Calculated properties

Be4PoTe3 (P-43m); r²SCAN+rVV10; bulk modulus K 59 GPa
InZr2AsTe2 (P-3m1); r²SCAN+rVV10; bulk modulus K 57 GPa
calcium indium telluride (Ca3InTe4) (Pm-3m); DFT (r2SCAN); bulk modulus K 41 GPa
zirconium oxide (Zr2O) (P-3m1); DFT (r2SCAN); bulk modulus K 172 GPa
ZnIn2SnO6 (R3); DFT (r2SCAN); bulk modulus K 181 GPa
KLiTlGaF6 (F-43m); DFT (r2SCAN); bulk modulus K 54 GPa
LiCuMgSiS4 (P2_1); DFT (r2SCAN); bulk modulus K 60 GPa
TlFe(BO3)2 (R-3); r²SCAN+U; bulk modulus K 166 GPa